{"formula": "In2Al2As3Sb", "sg": "R3m", "case": "neutral Al-on-Sb antisite, 32-atom cell, from the pure elements", "xc": "GGA-PBE", "remark": "doubtful: it includes the strain energy of another functional's geometry", "formation energy [eV]": 0.66}
{"formula": "ZrTi2N3 (zirconium titanium nitride)", "sg": "#10", "case": "neutral N vacancy (VN) (site 1 of 4), pure-element reservoirs, 24-atom supercell", "xc": "MACE-MPA-0 (machine-learned potential)", "formation energy [eV]": 2.71}
{"formula": "HfTaNbC3", "sg": "I4mm", "case": "neutral Nb vacancy, 30-atom cell, from the pure elements", "xc": "PET-OMat-S (machine-learned potential)", "formation energy [eV]": 4.64}
{"formula": "SRO (SrRuO3)", "sg": "#63", "case": "neutral Ru vacancy (VRu), pure-element reservoirs, 30-atom supercell", "xc": "r²SCAN", "remark": "doubtful: it includes the strain energy of another functional's geometry", "formation energy [eV]": 3.18}
{"formula": "rock salt yttrium mononitride", "case": "neutral Y vacancy (VY), N-rich limit, 32-atom supercell", "xc": "GGA-PBE", "formation energy [eV]": 4.99}
{"formula": "Ba2LaCu2TaO8", "sg": "#123", "case": "neutral Ba vacancy (VBa), pure-element reservoirs, 28-atom supercell", "xc": "GGA-PBEsol", "formation energy [eV]": 7.62}
{"formula": "Ga2AlSb3 (gallium aluminum antimonide)", "sg": "#156", "case": "neutral Ga vacancy (VGa) (site 2 of 2), pure-element reservoirs, 24-atom supercell", "xc": "PET-OMat-S (machine-learned potential)", "formation energy [eV]": 2.09}
{"formula": "Sc2In3AlN6 (scandium indium aluminum nitride)", "sg": "#6", "case": "neutral Sc vacancy (VSc) (site 1 of 2), pure-element reservoirs, 24-atom supercell", "xc": "WC", "remark": "doubtful: it includes the strain energy of another functional's geometry", "formation energy [eV]": 8.89}
{"formula": "TaNb2N3 (tantalum niobium nitride)", "sg": "#189", "case": "neutral N vacancy (VN), pure-element reservoirs, 36-atom supercell", "xc": "PET-OMat-S (machine-learned potential)", "formation energy [eV]": 3.70}
{"formula": "Nb3Sb", "sg": "P42/mmc", "case": "neutral C interstitial, under -2.4% of biaxial strain in the (001) plane, 32-atom cell, Nb-rich", "xc": "PET-OMat-S (machine-learned potential)", "formation energy [eV]": 2.38}
{"formula": "thorium hexaboride (ThB6)", "sg": "#221", "case": "neutral B vacancy (VB), B-rich limit, 28-atom supercell", "xc": "PET-MAD-S 1.6 (machine-learned potential)", "formation energy [eV]": 2.03}
{"formula": "Ge7Si", "sg": "#156", "case": "neutral Ge vacancy (VGe) (site 4 of 7), Si-rich limit, 32-atom supercell", "xc": "TPSS", "remark": "doubtful: it includes the strain energy of another functional's geometry", "formation energy [eV]": 2.23}
{"formula": "orthorhombic palladium diselenide", "case": "neutral Se antisite on the Pd site (SePd), Pd-rich limit, 24-atom supercell", "xc": "PET-OMat-S (machine-learned potential)", "remark": "doubtful: it includes the strain energy of another functional's geometry", "formation energy [eV]": 2.19}
{"formula": "Ga5BP6", "sg": "#156", "case": "neutral Ga antisite on the P site (GaP) (site 3 of 6), pure-element reservoirs, 36-atom supercell", "xc": "PBEsol+D3(BJ)", "remark": "doubtful", "formation energy [eV]": 2.32}
{"formula": "HfTiC2", "sg": "R-3m", "case": "neutral Hf vacancy, 28-atom cell, from the pure elements", "xc": "MACE-MPA-0 (machine-learned potential)", "formation energy [eV]": 7.51}
{"formula": "Ca4PBiO", "sg": "#107", "case": "neutral O vacancy (VO), pure-element reservoirs, 35-atom supercell", "xc": "MACE-MPA-0+D3(BJ) (machine-learned potential)", "formation energy [eV]": 6.90}